gaseous Ni(OH)(dmap), name: (1-dimethylamino-2-propoxo)(hydroxo)nickel | B2GP-PLYP-D3(BJ)//ωB97X-D3(BJ) (remark: not checked against measurements; spin-contaminated; an electronic state is unsure) | vertical electron affinity (VEA) -0.40 eV | EA_adiab -0.08 eV | vertical electron detachment energy of the anion 0.37 eV
gaseous Cr(CO)5(NH3), name: amminepentacarbonylchromium | ωB97M-V//ωB97X-D3(BJ) (remark: not checked against measurements) | vertical electron affinity (VEA) 0.25 eV | EA (adiabatic, anion made up of loosely associated fragments) 0.92 eV | E(neutral) − E(anion) at the optimised anion geometry (weakly bound fragments) 2.32 eV
gaseous Ni(OH)(hfac), name: (hexafluoroacetylacetonato)(hydroxo)nickel | r2SCAN-D4//ωB97X-D3(BJ) (remark: not checked against measurements) | vertical electron affinity (VEA) 2.08 eV | EA_adiab 2.16 eV | vertical electron detachment energy of the anion 2.57 eV
gaseous NiF(iPr-amd), name: (N,N'-diisopropylacetamidinato)fluoronickel | r2SCAN-D4//ωB97X-D3(BJ) (remark: not checked against measurements; the double hybrid and the other functionals disagree) | vertical electron affinity (VEA) 0.90 eV